First-principles data

monoclinic zirconia, Ga-Si pair (GaZr–SiZr), charge 0, spin 1/2, about C1 symmetry, nucleus: Zr with 7 O at 2.06 to 2.22 Å, 2.22 Å from the atom with the most spin; DD-PBE0 on HSE06 geometries (remark: a lower, rearranged state exists; the isotropic part is numerically unsure by about 3 MHz; the isotropic part lacks core polarization); isotropic component of the ⁹¹Zr hyperfine tensor 11.2 MHz